DFT results

According to DD-r2SCAN, Sn on La's site in hexagonal La2O3 in P-3m1 (net spin 0 μB at charge +1 and 1 μB at charge 0, in a metastable form at charge 0) (remark: one charge is never the lowest (negative U); one vibration describes it poorly; the host also self-traps holes; such values missed their lab check) has a PL FWHM (0 K, hole capture, initial charge 0) of 0.42 eV.
According to HSE06 hybrid DFT, O vacancy with added F near the amorphous Al₂O₃/amorphous SiO₂ interface (1.7 Å into the a-SiO₂ from interface 1) (remark: one site in one model; not checked against measurements) has a binding energy of F relative to interstitial F at 4.7 Å into the amorphous SiO₂, positive for bound, E_F at the a-Al₂O₃ VBM of 4.18 eV and an E_B, positive when bound, relative to interstitial F 4.7 Å deep in amorphous SiO₂, E_F at the centre of the amorphous Al₂O₃ gap of 4.16 eV.